r²SCAN gives Ti3Ir2Sn3 (space group P-62m) a Drude plasma energy ħΩ_p of 3.23 eV, an rms band velocity at the Fermi level of 3.49 ×10⁵ m/s, a ρ0λ product of 19.2 ×10⁻¹⁶ Ω m², a min. plasma freq. of 2.60 eV, a highest plasma frequency ωp in any direction of 3.50 eV and a ρλ product along the best axis of 18.1 ×10⁻¹⁶ Ω m².
r²SCAN predicts that Ca3RhGe3 (space group Cmcm) has a Drude plasma energy ħΩ_p of 2.68 eV, an rms band velocity at the Fermi level of 3.55 ×10⁵ m/s, a ρ0λ product of 25.9 ×10⁻¹⁶ Ω m², a min. plasma freq. of 1.33 eV, a highest plasma frequency ωp in any direction of 3.80 eV and a ρλ product along the best axis of 12.9 ×10⁻¹⁶ Ω m².
r²SCAN predicts that Sc4Pt7Si2 (space group Pbam) has a Drude plasma energy ħΩ_p of 3.03 eV, an rms band velocity at the Fermi level of 3.83 ×10⁵ m/s, a ρ0λ product of 22.0 ×10⁻¹⁶ Ω m², a min. plasma freq. of 1.42 eV, a highest plasma frequency ωp in any direction of 4.61 eV and a ρλ product along the best axis of 9.92 ×10⁻¹⁶ Ω m².
r²SCAN predicts that Ni3Ge (space group Fm-3m) has a Drude plasma energy ħΩ_p of 6.08 eV, an rms band velocity at the Fermi level of 4.88 ×10⁵ m/s and a ρ0λ product of 6.55 ×10⁻¹⁶ Ω m².
r²SCAN predicts that SrNiCu2Ga4 (space group R-3m) has a Drude plasma energy ħΩ_p of 5.38 eV, an rms band velocity at the Fermi level of 7.49 ×10⁵ m/s, a ρ0λ product of 13.3 ×10⁻¹⁶ Ω m², a min. plasma freq. of 1.77 eV, a highest plasma frequency ωp in any direction of 6.47 eV and a ρλ product along the best axis of 9.39 ×10⁻¹⁶ Ω m².
r²SCAN predicts that Mn2Pd9Al (space group P4/mmm) has a Drude plasma energy ħΩ_p of 3.66 eV, an rms band velocity at the Fermi level of 3.07 ×10⁵ m/s, a ρ0λ product of 13.5 ×10⁻¹⁶ Ω m², a min. plasma freq. of 2.79 eV, a highest plasma frequency ωp in any direction of 4.03 eV and a ρλ product along the best axis of 11.3 ×10⁻¹⁶ Ω m².
r²SCAN gives La3Ir2Ge7 (space group Cmmm) a Drude plasma energy ħΩ_p of 3.48 eV, an rms band velocity at the Fermi level of 4.50 ×10⁵ m/s, a ρ0λ product of 19.8 ×10⁻¹⁶ Ω m², a min. plasma freq. of 2.25 eV, a highest plasma frequency ωp in any direction of 4.00 eV and a ρλ product along the best axis of 15.1 ×10⁻¹⁶ Ω m².
r²SCAN predicts that Hf3Zn4Ga2 (space group C2/m) has a Drude plasma energy ħΩ_p of 4.08 eV, an rms band velocity at the Fermi level of 5.57 ×10⁵ m/s, a ρ0λ product of 17.2 ×10⁻¹⁶ Ω m², a min. plasma freq. of 3.29 eV, a highest plasma frequency ωp in any direction of 5.14 eV and a ρλ product along the best axis of 12.4 ×10⁻¹⁶ Ω m².
r²SCAN predicts that NbMnPt6 (space group P4/mmm) has a Drude plasma energy ħΩ_p of 3.45 eV, an rms band velocity at the Fermi level of 3.77 ×10⁵ m/s, a ρ0λ product of 17.8 ×10⁻¹⁶ Ω m², a min. plasma freq. of 3.18 eV, a highest plasma frequency ωp in any direction of 3.58 eV and a ρλ product along the best axis of 17.1 ×10⁻¹⁶ Ω m².
r²SCAN predicts that PdAuGa3 (space group Immm) has a Drude plasma energy ħΩ_p of 5.82 eV, an rms band velocity at the Fermi level of 8.21 ×10⁵ m/s, a ρ0λ product of 13.1 ×10⁻¹⁶ Ω m², a min. plasma freq. of 4.68 eV, a highest plasma frequency ωp in any direction of 7.30 eV and a ρλ product along the best axis of 9.31 ×10⁻¹⁶ Ω m².
r²SCAN+rVV10 gives C8H4CuN4NiS4 (space group P42/mmc) a Drude plasma energy ħΩ_p of 0.35 eV, an rms band velocity at the Fermi level of 0.99 ×10⁵ m/s, a ρ0λ product of 430 ×10⁻¹⁶ Ω m², a min. plasma freq. of 0.32 eV, a highest plasma frequency ωp in any direction of 0.42 eV and a ρλ product along the best axis of 423 ×10⁻¹⁶ Ω m².
r²SCAN predicts that LaRh3Si7 (space group R-3c) has a Drude plasma energy ħΩ_p of 1.18 eV, an rms band velocity at the Fermi level of 3.03 ×10⁵ m/s, a ρ0λ product of 113 ×10⁻¹⁶ Ω m², a min. plasma freq. of 0.93 eV, a highest plasma frequency ωp in any direction of 1.29 eV and a ρλ product along the best axis of 98.2 ×10⁻¹⁶ Ω m².